Q: What does HSE06+D3 give for As2Se2S [R-3m] (remark: without LO-TO splitting)?
A: The top zone-centre optical mode is 282 1/cm.

Q: What does r2SCAN meta-GGA give for the (10-14) surface of LiBiS2 [R-3m]?
A: The surface energy σ is 0.27 J/m².

Task: estimate the r2SCAN meta-GGA result for Mg4Ti2O3N3 [P-3m1].
Answer: median-to-maximum ratio of the plasma frequencies along the three principal axes 1, solar-weighted absorptance of a planar surface 71 %, visible light transmittance of a film 200 nm thick 3 %, plasmonic FOM (−Re ε/Im ε) at 555 nm 0.00, power reflection coefficient at 555 nm 19 % and polarization contrast in reflectance at 555 nm 12 points

Q: What does r2SCAN+rVV10 give for Li4 P3 Y1 Zn1 [R3m]?
A: The net magnetization is 0.00 μB per atom.